Q: What does r2SCAN+rVV10 on rescaled rev-vdW-DF2 geometries give for substitutional Sn at the Mo site 4.6 Å below the Si-terminated (10$\bar{1}$1) surface of hexagonal MoSi$_{2}$ (remark: the same calculation in rev-vdW-DF2 missed its lab check on pure metals)?
A: The substitutional defect formation energy with chemical potentials from solid α-Sn and solid Mo is 5.60 eV.

Task: estimate the PBEsol on HSE06 geometries result for a Ga–N defect pair (Ga$_\text{Al}$–N$_\text{i}$) in AlN (charge +2, spin 1/2, about C1 symmetry, nucleus: Ga with 3 N at 1.86 to 1.87 Å, part of the defect, 2.44 Å from the atom with the most spin) (remark: the isotropic part lacks core polarization).
Answer: ⁶⁹Ga isotropic hyperfine coupling 1.62 MHz and anisotropic part (A∥ − a$_{iso}$)/2 of the ⁶⁹Ga hyperfine interaction 0.23 MHz

Q: What does DD-PBE0 on HSE06 geometries give for an Au–Na defect pair (Au$_\text{Si}$–Na$_\text{i}$) in Si (charge -1, spin 1/2, about C1 symmetry, nucleus: Au with 4 Si at 2.33 to 2.50 Å and 1 Na at 2.57 Å, part of the defect, 2.5 Å from the atom with the most spin)?
A: The spin density integrated over the atom's Voronoi cell is 0.176 electrons.

Q: What does LC-ωPBE + transition-state theory with a kT/h prefactor give for a Ge DB backed by three Ge atoms near the Ge(001)/GeO$_{2}$ interface (0.9 Å into the Ge from interface 1, total charge 0, reaction: among the atoms of Ge• + NH3, a step that breaks Ge-Ge and N-H and forms Ge-H and Ge-N) (remark: one path at one site in one model; a more direct path may be much lower; an end point may not be fully relaxed; may include a change elsewhere in the stack; more than one step, with one saddle converged; not checked against measurements)?
A: The base-10 logarithm of the zero-point-corrected forward rate in s⁻¹ at 125 °C is -12.1 and the base-10 logarithm of the zero-point-corrected forward rate in s⁻¹ at 400 °C is -1.7.